Computed values

Task: estimate the GW (G₀W₀@PBE) result for ordered Ge0.25Si0.75O2 (space group C2/m).
Answer: calculated smallest direct gap 6.407 eV

Q: What does DFT (PBEsol) give for CdInTeSe (space group P4/mmm) (+3% uniaxial strain along [110])?
A: The mean transverse strain is -0.604 %.

Q: What does MACE-MPA-0 (machine-learned potential) give for yttrium orthoaluminate (space group I4/mcm) (remark: without LO-TO splitting)?
A: The top optical phonon is 771 cm⁻¹.

Q: What does r²SCAN+rVV10 give for Ti4CN3 (space group Cmmm) (+2% biaxial strain in the (001) plane)?
A: The density of states within about 0.2 eV of the Fermi level is 0.359 states/eV per atom.